At the r²SCAN level, an Au_Ru center in Ti3MoRu2 (space group P4/mmm) (sublattice concentration 1/8) shows a substitutional energy of 0.82 eV.
At the r²SCAN+rVV10 level, an Au_Ni center in Rb2Co2NiS4 (space group Fmmm) (sublattice concentration 1/4) (remark: doubtful: it includes the strain energy of another functional's geometry) shows a substitutional energy of 1.83 eV.
According to TM, a Nb_Pb center in rock-salt lead monotelluride (space group Fm-3m) (sublattice concentration 1/16) (remark: doubtful: it includes the strain energy of another functional's geometry) has a substitutional energy of 1.96 eV.
According to OFR2, Sn substituting for Co in Heusler FeCo2Ge (space group Fm-3m) (1 in 16) (remark: doubtful: it includes the strain energy of another functional's geometry) has a substitutional energy of 4.09 eV.
According to SOGGA, an Ir_Ni center (site 2 of 7) in PdNi7Ge4 (space group Pm) (sublattice concentration 1/14) has a substitutional energy of 0.34 eV.
According to MACE-MPA-0+D3(BJ) (machine-learned potential), C substituting for P in BeGePAs (space group Cc) (1 in 8) has a substitutional energy of 2.49 eV.
According to PET-OMat-S (machine-learned potential), a Sr_Ta center (site 1 of 2) in tantalum triselenide (space group P21/m) (sublattice concentration 1/12) (remark: doubtful: it includes the strain energy of another functional's geometry) has a substitutional energy of 0.54 eV.
According to GAM, a Fe_In center in ε-indium sulphide (sublattice concentration 1/16) (remark: doubtful: it includes the strain energy of another functional's geometry) has a substitutional energy of 1.40 eV.
At the HSE06+D3(BJ) level, an As_Se center (site 3 of 6) in NbWMoSe6 (space group Cm) (sublattice concentration 1/18) (remark: doubtful: it includes the strain energy of another functional's geometry) shows a substitutional energy of 1.65 eV.
According to HSE, an In_Ga center (site 6 of 6) in Ga6NP2As3 (space group Pm) (sublattice concentration 1/12) (remark: doubtful: it includes the strain energy of another functional's geometry) has a substitutional energy of 0.77 eV.
According to HSE, an Y_Pd center in delta-Pd2Al3 (sublattice concentration 1/18) has a substitutional energy of 3.81 eV.
At the WC level, a Se_P center (site 5 of 5) in Al6P5Sb (space group P3m1) (sublattice concentration 1/15) (remark: doubtful: it includes the strain energy of another functional's geometry) shows a substitutional energy of 0.48 eV.
According to HSE, a P_N center in NaBa4B3N6 (space group Im-3m) (sublattice concentration 1/12) has a substitutional energy of 1.31 eV.
According to BLYP, Ta substituting for Y (site 2 of 3) in monoclinic Y2O3 (space group C2/m) (1 in 18) (remark: doubtful: it includes the strain energy of another functional's geometry) has a substitutional energy of 5.22 eV.
At the r²SCAN level, a Cd_Ge center in Hf4Co7Ge6 (space group Im-3m) (sublattice concentration 1/12) shows a substitutional energy of 1.84 eV.
According to HSE, a P_Se center in a sheet of PtTa2S4Se2 (sublattice concentration 1/10) (remark: doubtful: it includes the strain energy of another functional's geometry) has a substitutional energy of 1.38 eV.
According to HSE, a Nb_Sc center (site 2 of 2) in Sc8GeAs5 (space group I-4) (sublattice concentration 1/16) has a substitutional energy of 0.99 eV.
According to SevenNet-0+D3(BJ) (machine-learned potential), Ge substituting for Co in Mn2CoAl (space group F-43m) (1 in 8) has a substitutional energy of -0.23 eV.
According to r²SCAN, a Ta_Ti center in 1T-titanium(IV) telluride (space group P-3m1) (sublattice concentration 1/9) (remark: doubtful: it includes the strain energy of another functional's geometry) has a substitutional energy of 1.30 eV.
At the BEEF-vdW level, an Al_Ge center in CoNiGe4 (space group Fmmm) (sublattice concentration 1/16) (remark: doubtful: it includes the strain energy of another functional's geometry) shows a substitutional energy of -0.71 eV.
At the SevenNet-l3i5 (machine-learned potential) level, a Co_Fe center (site 1 of 5) in Fe11Si (space group C2/m) (sublattice concentration 1/33) shows a substitutional energy of 0.02 eV.
According to PET-OMat-S (machine-learned potential), Y substituting for Sc in 2H-ScCuO2 (space group P63/mmc) (1 in 8) has a substitutional energy of 0.17 eV.
At the HSE level, a Sr_Bi center in Bi2Si3O9 (space group P63/m) (sublattice concentration 1/4) shows a substitutional energy of -2.12 eV.
According to GGA-PBEsol, a Ce_Eu center in EuCuOSe (space group P4/nmm) (sublattice concentration 1/8) has a substitutional energy of -1.86 eV.
At the r²SCAN level, In substituting for Ge in Ag2GeSSe2 (space group Cmc21) (1 in 6) shows a substitutional energy of -0.49 eV.
At the PET-OMAD-S (machine-learned potential) level, Be substituting for Si in Ta2Si (space group I4/mcm) (1 in 8) shows a substitutional energy of 0.80 eV.
At the mBEEF level, a Te_S center in lithium ytterbium sulfide (space group R-3m) (sublattice concentration 1/14) (remark: doubtful: it includes the strain energy of another functional's geometry) shows a substitutional energy of 1.91 eV.
At the r²SCAN level, an O_N center in Hf2CN (space group I41/amd) (sublattice concentration 1/8) shows a substitutional energy of -1.42 eV.
According to LDA, Cl substituting for F in NaInTiF6 (space group P312) (1 in 18) (remark: doubtful: it includes the strain energy of another functional's geometry) has a substitutional energy of 2.30 eV.
At the r²SCAN level, a Sn_Mg center (4-fold site) in dimagnesium silicate (space group Cmc21) (sublattice concentration 1/20) (remark: doubtful: the cell isn't fully relaxed) shows a substitutional energy of 6.55 eV.
At the HSE level, a C_N center in Ti4SnSiN2 (space group P-6m2) (sublattice concentration 1/8) shows a substitutional energy of 1.09 eV.
According to r²SCAN, a Hf_Pt center in 1T-platinum ditelluride (sublattice concentration 1/9) (remark: doubtful: it includes the strain energy of another functional's geometry) has a substitutional energy of -0.28 eV.